Simulation summary

When gaseous YEtCl2 is calculated with PBE0-D3(BJ), the Y-C distance (centre to ligand) is 2.285 Å, the Y-Cl distance (centre to ligand) is 2.459 Å, the intrinsic atomic orbital charge on the central Y is 1.28 e and the Bader charge on the central Y is 2.06 e.
When gaseous YMe2⁺ (singlet, cation of: dimethylyttrium) is calculated with ωB97X-D3(BJ), the Y-C distance (center to ligand) is 2.255 Å and the C-Y-C angle is 105 degrees.
We ran ωB97X-D3(BJ) on gaseous Y(vinyl)Cl2 (name: dichloro(vinyl)yttrium) and found that its Y-C distance (center to ligand) is 2.269 Å, its Y-Cl distance (center to ligand) is 2.454 Å, its C-Y-Cl angle is 118 degrees and its Cl-Y-Cl angle is 124 degrees.
We ran ωB97X-D3(BJ) on gaseous YMe2(OH)⁻ (doublet, anion of: hydroxodimethylyttrium) and found that its Y-C distance (center to ligand) is 2.404 Å, its Y-O distance is 2.049 Å, its C-Y-C angle is 105 degrees and its C-Y-O angle is 109 degrees.
When gaseous Y(nPr)Cl2 is calculated with PBE0-D3(BJ), the Y-C distance (centre to ligand) is 2.287 Å, the Y-Cl distance (centre to ligand) is 2.465 Å, the intrinsic atomic orbital charge on the central Y is 1.25 e and the Bader charge on the central Y is 2.07 e.